DFT results

Formula, Symmetry, Case, Functional, Remark, Workfunction [eV]
Nb3Ru, "Cmcm, no. 63", "(010) surface plane, film thickness 9.0 Å", PBEsol, -, 4.44
ordered MoS0.5Se1.5, -, "Cl substituting for Se (site 2 of 3) in a sheet, 1 out of 18", PBEsol, doubtful, 4.11
Pd8GaTe2, "P-1, no. 2", "(010) surface plane, film thickness 12.0 Å", EV93, -, 3.99
ScNi2Ga, "Fm-3m, no. 225", "(110) surface plane, film thickness 10.5 Å", BEEF-vdW, -, 4.00
TiNi2Cu, "P4/mmm, no. 123", "(110) surface plane, film thickness 8.6 Å", vdW-DF3-opt1, -, 4.76
Mg3RhPt2, "P-3m1, no. 164", "(10-10) surface plane, film thickness 11.4 Å", r2SCAN+SOC, -, 4.08
ZrTaSi, "I4/mmm, no. 139", "(001) surface plane, film thickness 14.6 Å", HSE06, -, 3.07
Co2Pt3, "I4/mmm, no. 139", "(110) surface plane, film thickness 3.8 Å", PBEsol, -, 5.44